Simulation summary

At the PBE0-D3(BJ) level, the gas-phase reaction AlHF2 → AlF2 + H (remark: not checked against measurements) shows a BDE_298 of 339.2 kJ mol⁻¹ and a molar reaction entropy Δ_rS_m at 298 K and 1 bar of 115 J/(mol K).

At the ωB97M-V//r²SCAN+rVV10 level, CO adsorbed on amorphous SiO2 with 2.1 OSiMe3 and 2.1 OH per nm² (coverage 0.69 per nm², intact) (remark: not checked against measurements; one small patch, and a learned potential made the glass; the surface is metastable, as it has a lower form; at best metastable, as a reacted form is lower in r2SCAN+rVV10) shows an adsorption energy (negative if bound) of -0.22 eV.

At the r2SCAN level, an O atom (bonded to 2 In and 2 Zn; 3.38 Å from the defect) at interstitial H (charge -1; as H on metal; nearest metals Zn at 1.7 Å, Zn at 1.8 Å, Ga at 3.3 Å, In at 3.5 Å and In at 3.6 Å) in low-density amorphous InGaZnO$_4$ (5.24 g/cm³) (remark: not checked against measurements; a learned potential made the glass; usually not the lowest form at this charge; includes a lasting rearrangement of the glass; without the cell's charged background, about 0.2 eV higher per unit of positive charge; with the core hole its sign may differ) shows an initial-state O 1s core-level binding energy shift relative to the O average in the defect-free film of 0.51 eV and an O 1s binding energy shift without final-state effects, relative to the same atom in the absence of the defect of 0.63 eV.

At the DD-r²SCAN level, a V$_{\mathrm{N}}$ center in sinoite (Si$_2$N$_2$O) (overall spin moment 1 μB when the defect charge is 0, 0 μB when it is -1) (remark: the same atoms are lower as another defect; such barriers missed their lab check, and real ones can be far lower) shows an E$_b$,n (classical, CC diagram, q = 0 before capture) of 1.06 eV, an E$_b$ (Marcus), electron capture, q = 0 of 0.77 eV and a Marcus activation energy for hole capture by the defect in charge state -1 of 1.94 eV.

At the r²SCAN on HSE06 geometries level, Au on Si's site in beta-Si3N4 (P63/m) (charge -2, spin 1/2, about C1 symmetry, nucleus: N with 3 Si at 1.72 to 1.75 Å, 4.65 Å from the atom with the most spin) (remark: in a test radical the isotropic part was over 25% off the all-electron value) shows an isotropic ¹⁴N hfcc of 6.05 MHz and a nitrogen-14 anisotropic hyperfine parameter (A∥ − a)/2 of 1.35 MHz.

At the harmonic transition-state theory on r²SCAN+rVV10//rev-vdW-DF2 level, the reaction RuO(chd)* → Ru(chd)* + O* on Ru(10-15) (chd: 1,3-cyclohexadiene) (remark: the same calculation in rev-vdW-DF2 missed its lab check on barriers) shows a log10 of the forward rate constant in s⁻¹ at 200 °C of 5.3, a log10 of the forward rate constant in s⁻¹ at 300 °C of 6.8, a log10 of the forward rate constant in s⁻¹ at 400 °C of 7.9 and a log10(k$_{rev}$/s⁻¹) at 300 °C, per site at unit coverages of 1.9.

At the r²SCAN + SOC level, LaCuSb$_2$ (P4/nmm, #129) (r2SCAN-relaxed structure) (remark: without dispersion, so weakly bound layers or chains may lie too far apart) shows an average Fermi velocity of 9.43 ×10⁵ m/s.

At the scalar-relativistic Hartree-Fock level, an isolated pair of neutral Pt and Hg atoms (lowest electronic state found, relative to the separate atoms) (remark: not checked against measurements) shows an interatomic potential at 1 Å of 364.4 eV and an interatomic potential at 1.1 Å of 235.2 eV.